Simulation summary

Calculations on a surface Mg atom (bonded to 5 O, and to Cl of the adsorbate; 0.1 Å above the adsorbate-free surface's top heavy atom) beside intact adsorbed MoO2Cl2 on bare MgO(100) (coverage 0.71 per nm²) with r2SCAN+rVV10 (remark: a bond of the surface opens) yield a shortest Mg–O bond length of 2.02 Å, a Mg-O bond length (max) of 2.19 Å and a length of the Mg-Cl bond to the adsorbed species of 2.56 Å.

With r2SCAN+rVV10, we obtain for a Mg atom (bonded to 5 O of the surface) of the adsorbed product of the step O-H* + O-Mg(C5H5)* → (O)2Mg* + CpH (earlier: MgCp2 binds at O-H and loses Cp as CpH) on amorphous InGaZnO4 with 6.9 OH per nm² (coverage 0.86 per nm²) (remark: one small patch, and a learned potential made the glass; the surface is metastable, as it has a lower form; the product may have lower forms) a minimum adsorbate–substrate bond length d(Mg–O) of 2.02 Å, a longest Mg–O bond length to the surface of 2.14 Å and a height relative to the topmost heavy atom of the surface before adsorption of -1.4 Å.